Computed values

The (010) face of Al2InGaTe3Se (space group Immm, #71) (11.7 Å film) was studied in r2SCAN, where its surface energy equals 0.23 J/m2.
Within PBEsol, ZrVWC2 (space group R3m, #160) is found to have a calculated band gap of 0.00 eV.
Bi substituting for Se in a sheet of In3AlGa2S3Se3 (1 in 9) was studied in vdW-DF (remark: doubtful), where its work function equals 4.74 eV.
Within PBE, spinel cadmium indate is found to have a lattice constant a of 9.332 Å, a density of 6.638 g/cm³, a mean distance to the nearest neighbour of 2.219 Å and a mean distance from In to its 6 nearest neighbours of 2.217 Å. Measurements on it find a = 9.167 Å (spinel) and a density of 6.92 g/cm³ (spinel, powder).
HZO (HfZrO4) (space group Pban, #50) was studied in PBE, where its lattice constant a equals 5.102 Å, its lattice constant b equals 5.246 Å, its lattice constant c equals 5.103 Å, its density equals 8.114 g/cm³, its mean distance to the nearest neighbour equals 2.070 Å and its mean distance from Hf to its 4 nearest neighbours equals 2.086 Å.
Within PBE, Ti2HfSnS8 (space group C222, #21) (remark: doubtful) is found to have a hole mass (harmonic mean over directions) of 0.971 m_e.
Sr2CaF6 (space group P-3m1) was studied in HSE06+D3(BJ), where its calculated widest gap near the Fermi level equals 9.291 eV and its calculated gap between filled and empty levels equals 9.291 eV.
Within PBEsol, Ta substituting for W in Mo7W (space group Im-3m) (1 in 4) is found to have a lattice constant a of 6.270 Å, a mean distance from the doped site to its 8 nearest neighbours of 2.734 Å and a change in volume per atom of 0.342 %.